Simulation summary

- amorphous indium gallium zinc oxide with an atomic ratio of In:Ga:Zn = 1:3:6, O atom (bonded to 1 Ga and 2 Zn; 3.47 Å from the defect) at interstitial H (charge +1; as a hydroxyl; nearest metals Zn at 2.2 Å, Zn at 2.4 Å, Zn at 2.4 Å, Ga at 2.6 Å and Zn at 2.8 Å): r2SCAN meta-GGA (remark: such values missed their lab check; a learned potential made the glass; includes a lasting rearrangement of the glass) oxygen-17 quadrupolar coupling C_Q 5.40 MHz, electric-field-gradient (EFG) asymmetry η 0.32
- InGaZnO4 in the amorphous phase, O atom (bonded to 2 In and 1 Ga; 3.93 Å from the defect) at interstitial H (charge -1; as a hydroxyl; nearest metals Ga at 2.4 Å, In at 2.6 Å, Ga at 2.7 Å, Zn at 2.8 Å and In at 3.3 Å): r2SCAN meta-GGA (remark: such values missed their lab check; a learned potential made the glass; it may ionize in a larger cell; metals trap two of the electrons, and in HSE06 such forms are almost never as stable as charge +1) oxygen-17 quadrupolar coupling C_Q 4.45 MHz, electric-field-gradient (EFG) asymmetry η 0.68
- amorphous Ga-Zn mixed oxide with a molar Ga-to-Zn ratio of 2:1, O atom (neighbours Ga at 1.84 Å (which has 4 O), Ga at 1.84 Å (3 O), Zn at 1.96 Å (4 O); 2.39 Å from the defect) at an O vacancy holding one H (charge -1; as H on metal; the missing O was bonded to 3 Ga; nearest metals Ga at 1.8 Å, Ga at 2.4 Å, Ga at 2.5 Å, Ga at 2.6 Å and Zn at 3.0 Å): r2SCAN meta-GGA (remark: such values missed their lab check; a learned potential made the glass; metals trap two of the electrons, and in HSE06 such forms are almost never as stable as charge +1) oxygen-17 quadrupolar coupling C_Q 5.38 MHz, electric-field-gradient (EFG) asymmetry η 0.42
- amorphous In-Zn mixed oxide with a molar In-to-Zn ratio of 5:1, O atom (bonded to 3 In and 1 Zn; 3.63 Å from the defect) at an O vacancy holding two H (charge +2; as one H on metal and a hydroxyl; the missing O was bonded to 4 In and 1 Zn; nearest metals Zn at 2.0 Å, In at 2.3 Å, In at 2.6 Å, In at 2.7 Å and In at 2.8 Å): HSE06 on r²SCAN geometries (remark: such values missed their lab check; a learned potential made the glass) oxygen-17 quadrupolar coupling C_Q -2.90 MHz
- amorphous indium gallium zinc oxide with an atomic ratio of In:Ga:Zn = 5:1:3, O atom (bonded to 3 In; 3.85 Å from the defect) at an O vacancy (charge +2; the missing O was bonded to 3 In; nearest metals In at 2.3 Å, In at 2.6 Å, In at 2.6 Å, Zn at 2.9 Å and In at 2.9 Å): LAK on r²SCAN geometries (remark: such values missed their lab check; a learned potential made the glass) oxygen-17 quadrupolar coupling C_Q 5.93 MHz
- amorphous indium gallium zinc oxide with an atomic ratio of In:Ga:Zn = 5:1:6, O atom (bonded to 1 In and 3 Zn; 2.62 Å from the defect) at an O vacancy holding two H (charge 0; as two H on metals; the missing O was bonded to 2 In and 1 Ga; nearest metals Ga at 1.8 Å, In at 2.1 Å, Zn at 3.0 Å, In at 3.2 Å and Zn at 3.4 Å): r2SCAN meta-GGA (remark: such values missed their lab check; a learned potential made the glass; includes a lasting rearrangement of the glass) oxygen-17 quadrupolar coupling C_Q -3.23 MHz, electric-field-gradient (EFG) asymmetry η 0.62
- amorphous indium gallium zinc oxide with an atomic ratio of In:Ga:Zn = 2:2:1, O atom (bonded to 1 In, 1 Ga and 1 Zn; 3.36 Å from the defect) at interstitial H (charge +1; as a hydroxyl; nearest metals In at 2.6 Å, Ga at 2.6 Å, In at 2.7 Å, Ga at 2.7 Å and Ga at 3.0 Å): HSE06 on r²SCAN geometries (remark: such values missed their lab check; a learned potential made the glass) oxygen-17 quadrupolar coupling C_Q -3.65 MHz
- amorphous indium gallium zinc oxide with an atomic ratio of In:Ga:Zn = 3:1:2, O atom (bonded to 1 In, 1 Ga and 2 Zn at 1.83 to 2.34 Å), defect-free, quenched sample 5: LAK on r²SCAN geometries (remark: such values missed their lab check; a learned potential made the glass; the sign means little, as η is near 1) oxygen-17 quadrupolar coupling C_Q 3.11 MHz
- amorphous indium gallium zinc oxide with an atomic ratio of In:Ga:Zn = 2:1:2, O atom (bonded to 1 In, 1 Ga and 1 Zn; 2.83 Å from the defect) at an O vacancy holding one H (charge -1; as H on metal; the missing O was bonded to 2 In, 1 Ga and 1 Zn; nearest metals Zn at 1.9 Å, In at 2.0 Å, In at 2.5 Å, Ga at 2.6 Å and Zn at 3.2 Å): HSE06 on r²SCAN geometries (remark: such values missed their lab check; a learned potential made the glass; metals trap two of the electrons, and in HSE06 such forms are almost never as stable as charge +1) oxygen-17 quadrupolar coupling C_Q 4.98 MHz
- amorphous Ga-Zn mixed oxide with a molar Ga-to-Zn ratio of 5:1, O atom (bonded to 2 Ga and 1 Zn; 2.85 Å from the defect) at an O vacancy holding one H (charge +1; as H on metal; the missing O was bonded to 3 Ga; nearest metals Ga at 1.7 Å, Ga at 1.8 Å, Ga at 2.2 Å, Ga at 3.5 Å and Ga at 3.5 Å): LAK on r²SCAN geometries (remark: such values missed their lab check; a learned potential made the glass) oxygen-17 quadrupolar coupling C_Q 4.60 MHz
- amorphous In-Ga-Zn oxide (In:Ga:Zn = 4:2:3), O atom (bonded to 3 In; 3.61 Å from the defect) at interstitial H (charge -1; as H on metal; nearest metals In at 1.9 Å, In at 2.1 Å, In at 3.0 Å, Zn at 3.3 Å and Ga at 3.6 Å): LAK on r²SCAN geometries (remark: such values missed their lab check; a learned potential made the glass; usually not the lowest form at this charge) oxygen-17 quadrupolar coupling C_Q 5.29 MHz
- amorphous Ga-Zn mixed oxide with a molar Ga-to-Zn ratio of 1:1, O atom (bonded to 1 Ga and 3 Zn; 3.55 Å from the defect) at an O vacancy holding two H (charge +2; as one H on metal and a hydroxyl; the missing O was bonded to 2 Ga and 1 Zn; nearest metals Ga at 1.7 Å, Ga at 2.1 Å, Zn at 2.2 Å, Zn at 3.3 Å and Zn at 3.5 Å): HSE06 on r²SCAN geometries (remark: such values missed their lab check; a learned potential made the glass; the sign means little, as η is near 1) oxygen-17 quadrupolar coupling C_Q 3.34 MHz
- amorphous In-Zn mixed oxide with a molar In-to-Zn ratio of 1:1, O atom (bonded to 2 In and 2 Zn; 2.84 Å from the defect) at interstitial H (charge -1; as H on metal; nearest metals In at 1.8 Å, Zn at 2.3 Å, Zn at 2.6 Å, Zn at 2.7 Å and In at 3.2 Å): r2SCAN meta-GGA (remark: such values missed their lab check; a learned potential made the glass; usually not the lowest form at this charge) oxygen-17 quadrupolar coupling C_Q -2.44 MHz, electric-field-gradient (EFG) asymmetry η 0.78
- amorphous In-Ga-Zn oxide (In:Ga:Zn = 1:3:2), O atom (neighbours Ga at 1.89 Å (which has 5 O), Zn at 1.97 Å (4 O), In at 2.02 Å (4 O); 3.06 Å from the defect) at an O vacancy holding two H (charge 0; as two H on metals; the missing O was bonded to 2 In, 1 Ga and 1 Zn; nearest metals In at 1.6 Å, Ga at 1.8 Å, Zn at 2.7 Å, In at 3.3 Å and Ga at 3.8 Å): HSE06 on r²SCAN geometries (remark: such values missed their lab check; a learned potential made the glass; the structure isn't a minimum in HSE06; includes a lasting rearrangement of the glass) oxygen-17 quadrupolar coupling C_Q 4.89 MHz, electric-field-gradient (EFG) asymmetry η 0.33
- amorphous In-Ga mixed oxide with a molar In-to-Ga ratio of 1:1, O atom (bonded to 1 In and 2 Ga; to 2 In and 1 Ga without the defect; 3.49 Å from the defect) at interstitial H (charge -1; as H on metal; nearest metals Ga at 1.5 Å, In at 1.9 Å, In at 3.1 Å, Ga at 3.2 Å and Ga at 3.2 Å): LAK on r²SCAN geometries (remark: such values missed their lab check; a learned potential made the glass; usually not the lowest form at this charge) oxygen-17 quadrupolar coupling C_Q 4.85 MHz
- amorphous indium gallium zinc oxide with an atomic ratio of In:Ga:Zn = 3:1:1, O atom (bonded to 2 In, 1 Ga and 1 Zn; 2.85 Å from the defect) (the lower in coupling of 2 such) at an O vacancy holding one H (charge -1; as H on metal; the missing O was bonded to 3 In; nearest metals In at 1.8 Å, In at 1.9 Å, In at 2.1 Å, Ga at 3.5 Å and In at 3.7 Å): r2SCAN meta-GGA (remark: such values missed their lab check; a learned potential made the glass; it may ionize in a larger cell; metals trap two of the electrons, and in HSE06 such forms are almost never as stable as charge +1) oxygen-17 quadrupolar coupling C_Q -2.19 MHz, electric-field-gradient (EFG) asymmetry η 0.87